| crystal | system | functional | remark | core-level Ga 2p binding-energy shift (relative to its element's mean in the defect-free film) [eV] |
|---|---|---|---|---|
| reduced-density amorphous InGaZnO4 (ρ = 5.24 g cm⁻³) | Ga atom (neighbours O at 1.81, 1.83, 1.84 and 1.87 Å; nearest metal Zn at 2.71 Å), quenched structure 4, no defects | LAK ΔSCF on r2SCAN geometries | not checked against measurements; a learned potential made the glass | -0.01 |